First-principles data

* (Ca, Nb) co-doped layered hexagonal GaN with 33.3% Ca and 16.7% Nb on the cation sites, layers held flat, zero pressure, one Ga₂₄Ca₁₆Nb₈N₄₈ SQS: r2SCAN+rVV10 (remark: not checked against measurements) unit-cell parameter a 3.672 Å, c 4.523 Å
* layered hexagonal (held flat) AlN with Mg on 12.5% of the cation sites and Zr on 12.5% of the cation sites, with the dopants filling adjacent basal planes in turn, stress-free, Al36Mg6Zr6N48 cell: r2SCAN (remark: not checked against measurements) unit-cell parameter a 3.420 Å, c 4.216 Å
* layered hexagonal ZnO doped with 25 cat% Cd, held flat, Zn₃₆Cd₁₂O₄₈ SQS supercell, one configuration, coherent with wurtzite (0001) at +1% biaxial strain: r2SCAN+rVV10 (remark: not checked against measurements) unit-cell parameter a 3.353 Å, c 4.804 Å
* zinc blende GaN with Li on 4.17% of the cation sites and P on 4.17% of the cation sites, stress-free, one quasi-random Ga44Li2P2N48 cell: r2SCAN (remark: not checked against measurements) unit-cell parameter a 4.483 Å
* Co-doped wurtzite ZnO with Co on 33.3% of cation sites, zero pressure, one Zn₃₂Co₁₆O₄₈ SQS: HSE06 (remark: not checked against measurements; an electronic state is unsure) unit-cell parameter a 3.255 Å, c 5.218 Å
* sphalerite-type GaN with Li and Ta occupying 8.33% and 8.33% of the cation sublattice, respectively, zero pressure, one Ga₄₀Li₄Ta₄N₄₈ SQS: PBEsol (remark: not checked against measurements) unit-cell parameter a 4.530 Å
* layered hexagonal GaN doped with 33.3 cat% Lu, held flat, Ga₃₂Lu₁₆N₄₈ SQS supercell, one configuration, coherent with wurtzite (0001) at +3% biaxial strain: r2SCAN+rVV10 (remark: not checked against measurements) unit-cell parameter a 3.459 Å, c 4.768 Å
* Sn-substituted Ruddlesden-Popper Sr₄Ti₃O₁₀ (2 Sn on Ti sites per 2 f.u.), lowest-energy configuration found, zero stress, SG P21/c, ideal RP-cell axes a ≤ b: LDA (remark: not checked against measurements; the Ruddlesden-Popper cell can't hold tilts that may lower it; functionals give different space groups) cell parameter a 3.884 Å, unit cell parameter b 3.884 Å, lattice constant c 28.188 Å, V/Z 212.60 Å3, mean metal–anion–metal bridging angle between octahedra 169.8 °, maximum deviation of the cell angles from 90° 0.1 °
* ZnO in the flat-layer P6_3/mmc-type hexagonal structure (planarity imposed), cation sites 2.08% occupied by Ce and 2.08% vacant for charge neutrality, zero pressure, one Zn₄₆CeO₄₈ SQS: PBEsol (remark: not checked against measurements) unit-cell parameter a 3.420 Å, c 4.512 Å
* polar orthorhombic (Pca21) ZrO2 with Al on 3.12% of the cation sites and Cl on 1.56% of the anion sites, stress-free, one quasi-random Zr31AlO63Cl cell: PBEsol (remark: not checked against measurements) unit-cell parameter a 5.280 Å, b-axis lattice parameter 5.053 Å, c 5.078 Å
* layered hexagonal (held flat) ZnO with Ca on 25% of the cation sites, clamped to the wurtzite phase's (0001) plane at 0% biaxial strain, one quasi-random Zn36Ca12O48 cell: PBEsol (remark: not checked against measurements) unit-cell parameter a 3.365 Å, c 4.895 Å
* sphalerite-type AlN with Be and Zr occupying 16.7% and 16.7% of the cation sublattice, respectively, zero pressure, one Al₃₂Be₈Zr₈N₄₈ SQS: r2SCAN (remark: not checked against measurements) unit-cell parameter a 4.420 Å
* zinc blende Zn0.67Mg0.33O with La on 8.33% of the cation sites and compensating vacancies on 4.17% of the cation sites, stress-free, one quasi-random Zn26Mg16La4O48 cell: r2SCAN+rVV10 (remark: not checked against measurements) unit-cell parameter a 4.601 Å
* sphalerite-type AlN with Ga and Y occupying 8.33% and 8.33% of the cation sublattice, respectively, zero pressure, one Al₄₀Ga₄Y₄N₄₈ SQS: r2SCAN (remark: not checked against measurements) unit-cell parameter a 4.454 Å
* tantalum nitride (TaN) (space group P6̄2m), ε form: PBEsol a-axis lattice constant 5.182 Å, lattice constant c 2.896 Å; vs measured: a = 5.185, c = 2.908 Å (ε, hexagonal, powder, Debye-Scherrer X-ray diffraction)
* layered hexagonal (held flat) AlN with Mg on 16.7% of the cation sites and Zr on 16.7% of the cation sites, clamped to the wurtzite phase's (0001) plane at 0% biaxial strain, one quasi-random Al32Mg8Zr8N48 cell: r2SCAN+rVV10 (remark: not checked against measurements) unit-cell parameter a 3.243 Å, c 4.542 Å
* cubic (zinc blende) Al₀.₆₇Sc₀.₃₃N with 4.17% cation substitution by Hf and 4.17% anion substitution by C, zero pressure, one Al₃₀Sc₁₆Hf₂C₂N₄₆ SQS: r2SCAN+rVV10 (remark: not checked against measurements) unit-cell parameter a 4.563 Å
* rock salt Al0.67Sc0.33N with As on 8.33% of the anion sites, zero pressure, one Al₃₂Sc₁₆N₄₄As₄ SQS: r2SCAN+rVV10 (remark: not checked against measurements) unit-cell parameter a 4.351 Å
* layered hexagonal GaN doped with 16.7 cat% In, held flat, Ga₄₀In₈N₄₈ SQS supercell, one configuration, coherent with wurtzite (0001) at +2% biaxial strain: r2SCAN (remark: not checked against measurements) unit-cell parameter a 3.309 Å, c 5.000 Å
* Pca2₁ HfO₂ with 12.5% Y on cation sites, compensated by vacancies on 3.12% of O sites, (111) epitaxial film, -2% biaxial strain, alloy modeled by one Hf₂₈Y₄O₆₂ SQS: PBEsol (remark: not checked against measurements) unit-cell parameter a 5.190 Å, b-axis lattice parameter 5.030 Å, c 5.090 Å
* perovskite-phase BaTiO₃ with Y occupying 1 of the Ba sites and Al occupying 1 of the Ti sites in 8 formula units, Cm structure, one quasi-random supercell, no external stress, pseudo-cubic axes a, b, c from shortest to longest: r2SCAN+rVV10 (remark: not checked against measurements) cell parameter a 3.947 Å, unit cell parameter b 3.947 Å, lattice constant c 4.012 Å, V/Z 62.50 Å3, mean metal–anion–metal bridging angle between octahedra 173.3 °, maximum deviation of the cell angles from 90° 0.2 °
* Ruddlesden–Popper Sr₅Ti₄O₁₃ doped with 2 Al on the Ti site plus 1 O vacancy, per 2 formula units, most stable configuration found, zero-stress relaxation, SG C2, axes a ≤ b as in the ideal Ruddlesden-Popper cell: r2SCAN+rVV10 (remark: not checked against measurements) cell parameter a 3.850 Å, unit cell parameter b 3.850 Å, lattice constant c 35.939 Å, V/Z 266.36 Å3, mean metal–anion–metal bridging angle between octahedra 172.1 °
* (Mg, Ti) co-doped layered hexagonal GaN with 8.33% Mg and 8.33% Ti on the cation sites, layers held flat, Ga₄₀Mg₄Ti₄N₄₈ SQS supercell, one configuration, coherent with wurtzite (0001) at -2% biaxial strain: r2SCAN (remark: not checked against measurements) unit-cell parameter a 3.146 Å, c 5.213 Å
* rock-salt CaO with 1 Sr for Ca in 16 formula units, stress-free, space group Im-3m, pseudocubic axes a ≤ b ≤ c: r2SCAN+rVV10 (remark: not checked against measurements) cell parameter a 4.802 Å, unit cell parameter b 4.802 Å, lattice constant c 4.802 Å, V/Z 27.69 Å3